Calculated properties

With r²SCAN-D4//PBE0-D3(BJ), we obtain for the gas-phase reaction Hf(MeCp)(OMe)3 → Hf(MeCp)(OMe)2 + OMe (remark: not checked against measurements) a bond dissociation enthalpy at 298 K of 442.5 kJ/mol.